{"compound": "monoclinic O2Zr", "space_group": "P21/c, monoclinic", "system": "N_O–Ta_Zr complex, charge +1, spin 1/2, on the O site with 3 Zr at a mean 2.09 Å, about C1 symmetry, nucleus: Ta with 6 O at 1.93 to 2.20 Å and 1 N at 2.03 Å, part of the defect, 2.03 Å from the atom with the most spin", "method": "DD-PBE0 on HSE06 geometries", "remark": "transition-metal guests' couplings missed their lab check; this charge is never the stable one; the PAW potential made test molecules' isotropic parts too large; the isotropic part lacks core polarization", "Fermi contact term of the ¹⁸¹Ta hyperfine coupling [MHz]": -69.3}